DFT results

PBEsol gives a two-dimensional structure of VTe2 (in the MoTe2 lattice) a net magnetic moment of 0.30 μB per atom.
HSE06@PBE predicts that AlBN2 in Cmm2 has a theoretical band gap of 3.51 eV.
PBE gives Sr3ZrRuO7 in I4mm a density of 5.448 g/cm³, a mean distance to the nearest neighbour of 2.164 Å, a lattice constant a of 4.075 Å, a lattice constant c of 20.82 Å and a mean distance from the Zr site to its 6 nearest neighbours of 2.064 Å.
PBE gives ordered Mg0.75Hg0.25S0.25Te0.75 in Pmm2 (under uniaxial strain of +1% in the [100] direction, other dimensions fixed) a theoretical band gap of 1.16 eV.